- bare Rh(111), Co atom (in C2CoNO3; bonded to N and 2 C, and to 3 Rh of the surface) of reacted Co(CO)3(NO) (split into C2CoNO3 (on Rh) and CO (on Rh)), coverage 1.01 per nm²: r²SCAN+rVV10 (remark: other products may be lower) bond length Co-N 1.62 Å, shortest bond length Co-C 1.92 Å, longest bond length Co-C 1.93 Å, shortest bond length Co-Rh (to the surface) 2.46 Å, longest bond length Co-Rh (to the surface) 2.53 Å, height above the adsorbate-free surface's top heavy atom 2.0 Å
- bare CoSi2(111), ending in a Si-Co-Si trilayer, Co atom (in C2CoNO3; bonded to N and 2 C, and to Si and Co of the surface) of reacted Co(CO)3(NO) (split into C2CoNO3 (on Co and Si) and CO (on Co)), coverage 0.91 per nm²: r²SCAN+rVV10 (remark: other products may be lower) bond length Co-N 1.65 Å, shortest bond length Co-C 1.76 Å, longest bond length Co-C 1.78 Å, bond length Co-Si (to the surface) 2.55 Å, bond length Co-Co (to the surface) 2.61 Å, height above the adsorbate-free surface's top heavy atom 1.9 Å